rutile germanium dioxide, Tc dopant on a Ge site, charge 0, spin 3/2, about D2h symmetry, nucleus: Ge with 6 O at 1.86 to 1.92 Å, 2.92 Å from the atom with the most spin, mean of 2 alike by HSE06 (remark: the isotropic part lacks core polarization) -> ⁷³Ge isotropic HF parameter a -10.1 MHz, b(⁷³Ge) (hyperfine tensor with A∥ = a + 2b) -0.26 MHz
germanium-I, C–vacancy pair, at the measured lattice, charge -2, spin 1, about Cs symmetry, nucleus: Ge with 1 C at 1.99 Å and 3 Ge at 2.48 to 2.51 Å, 1.99 Å from the atom with the most spin, mean of 3 alike by DD-PBE0 on HSE06 geometries (remark: the isotropic part lacks core polarization) -> ⁷³Ge isotropic HF parameter a 3.87 MHz, b(⁷³Ge) (hyperfine tensor with A∥ = a + 2b) -0.11 MHz
zinc-blende Si0.5Ge0.5, pair made of a Ga dopant on a Si site and a Ga dopant on a Si site, an ordered alloy, charge -1, spin 1/2, about C2v symmetry, nucleus: Ge with 2 Si at 2.37 Å and 2 Ga at 2.44 Å, with the most spin by HSE06 (remark: the cell is far too small for this state; the isotropic part lacks core polarization) -> ⁷³Ge isotropic HF parameter a 2.56 MHz, b(⁷³Ge) (hyperfine tensor with A∥ = a + 2b) -7.35 MHz